Simulation summary

crystal, space group, system, theory, net spin moment of the cell [μB], largest spin moment on one atom [μB]
monoclinic KCeSiS4, "P21/m, no. 11", "substitutional N impurity at the S site (site 2 of 3), 6.25% N doping", LDA+U, 3, 0.993